FrNa4Hg3F12 (Im-3, No. 204) was studied in r2SCAN meta-GGA, where its states at Fermi level with spin-orbit coupling equals 0.75 per eV per atom.

Within r2SCAN meta-GGA, La4AgGa (P4/mcc) is found to have a permittivity at 633 nm (ε1) of -13 and a permittivity at 633 nm (ε2) of 21.

Li2Lu3Ge3 (Cmcm, No. 63) was studied in r2SCAN meta-GGA, where its resistivity times mean free path along worst axis equals 92.4 ×10⁻¹⁶ Ω m² and its spin polarisation of current equals 31 %.

Within HSE06 hybrid DFT, LaPtAsO (P4/nmm, No. 129) is found to have a theoretical band gap of 0.0 eV.